First-principles data

Calculations on GeSi2 (space group C2/m) (-3% biaxial strain in the (001) plane) with PBE+rVV10L (remark: doubtful: the gap is so narrow that the bands may be crossed or inverted) yield a computed energy band gap of 0.13 eV.